Within r2SCAN+rVV10, a free-standing Hf0.5Zr0.5O2 slab (parent phase: non-polar orthorhombic Pbcn, orientation: (100), cation layers: 6) (indices based on a 4.9 × 5.7 × 5.2 Å unit cell, layered Hf/Zr ordering, 1 adsorbed HF per face, 30 Å² surface cell) (remark: not checked against measurements; the bare film is only metastable) is found to have an energy change from the bare film (per HF taken up, negative if favorable) of -2.728 eV.
Within LDA on r2SCAN+rVV10 geometries, a slab model of the orthorhombic Pca21 ZrO2 (100) surface (free-standing, 6 cation layers) (polar axis along c, 4 H2O adsorbed on each surface per 26 Å² cell) (remark: the same calculation in r2SCAN+rVV10 missed its lab check; the bare film is only metastable) is found to have an energy change from the bare film (per H2O taken up, negative if favorable) of -1.411 eV.
a free-standing (100) slab of antipolar orthorhombic (Pbca) HfO2 with 6 cation layers (indexing cell 10.0 Å × 5.2 Å × 5.0 Å, O-to-NH substitution density of 1 per 26 Å² per side) was studied in one-shot HSE06 on r2SCAN+rVV10 orbitals and geometries (remark: not checked against measurements; the bare film is only metastable), where its energy change from the bare film (per O replaced by NH, taking up NH3 and giving off H2O, negative if favorable) equals 1.033 eV.